{"compound": "molybdenum", "space_group": "No. 229", "system": "(100) cleavage through a layer of substitutional Be on Mo sites, 2.52 Be per nm² or 1 per 4 primitive cells of the plane, neutral cell, cut between atomic planes 1.58 Å apart", "method": "r2SCAN+rVV10 on r2SCAN geometries", "remark": "not checked against measurements; r2SCAN probably overstates the clean faces' magnetism", "change in the work of rigid separation from the pure host value, per beryllium atom [eV]": -1.73, "critical stress σc for rigid cleavage, estimated at the r²SCAN peak-stress opening [GPa]": 42.3, "peak traction change Δσ_max/σ_max,0 relative to the pure crystal (estimated at the r²SCAN peak opening) [%]": -5.2}